When C2H6 adsorbed at the bare (-111) face of monoclinic HfO2 (intact molecule, surface coverage 0.76 nm^-2) is calculated with r²SCAN+rVV10, the shortest bond from adsorbate H to surface Hf is 2.58 Å, the largest change in d(C–H) from the free to the adsorbed molecule is 0.006 Å and the largest C-C bond length change upon adsorption is -0.001 Å.

We ran rev-vdW-DF2 on H_ad on the Si-terminated surface of (210)-oriented HfSi (cell edges b < c < a) and found that its shortest H–Hf bond length between adsorbate and surface is 1.99 Å.